| Crystal | Space group | Case | Theory | Result |
|---|---|---|---|---|
| orthorhombic GaMg2N4P | Pmn21 | -0.8% equibiaxial strain in (001) | DFT-r2SCAN | energy relative to the unstrained cell 1.646 meV/atom; mean in-plane stress, positive in tension -3.043 GPa |
| triclinic ordered CsBeBr1.5Cl1.5 | P1 | - | DFT-HSE06 | calculated band gap 6.3 eV |